According to GGA-PBE, TaWTe8 (P422) (-1.5% uniaxial strain along [001], other dimensions held) has a DOS near EF (about ±0.2 eV) of 0.404 states/eV per atom, an E_strain of 2.294 meV/atom and a longitudinal stress in uniaxial tension (+) or compression (−) of -1.420 GPa.

According to GGA-PBE, ZrAl2Sn (Pmm2) (-2% uniaxial strain along [100]) has a DOS near EF (about ±0.2 eV) of 0.401 states/eV per atom, an average electron speed at the Fermi level of 4.882 10⁵ m/s, an E_strain of 3.674 meV/atom and a longitudinal stress in uniaxial tension (+) or compression (−) of -2.970 GPa.

At the GGA-PBEsol level, an ultrathin sheet of NbWS4 (+2% biaxial strain in its plane) shows a DOS near EF (about ±0.2 eV) of 0.414 states/eV per atom, an E_strain of 11.44 meV/atom and a mean normal membrane stress (tension positive) of 3.034 N/m.

According to r²SCAN, NbCoAl2 (I-4m2) has a DOS near EF (about ±0.2 eV) of 0.693 states/eV per atom and an average electron speed at the Fermi level of 2.875 10⁵ m/s.

At the GGA-PBE level, Ni6BSi2 (P-62m) (-0.8% biaxial strain in the (10-10) plane) shows a DOS near EF (about ±0.2 eV) of 0.457 states/eV per atom, an E_strain of 1.183 meV/atom and a mean in-plane normal stress in the tension-positive convention of -2.268 GPa.

According to LDA, TiPt2NiSi4 (Pm) has a DOS near EF (about ±0.2 eV) of 0.577 states/eV per atom.

According to LDA, Pb2SrIrO6 (Fm-3m) (at 12 GPa) has a DOS near EF (about ±0.2 eV) of 0.517 states/eV per atom.

At the r²SCAN level, WReS4 (P-6m2) (at 1.5 GPa) shows a DOS near EF (about ±0.2 eV) of 0.573 states/eV per atom.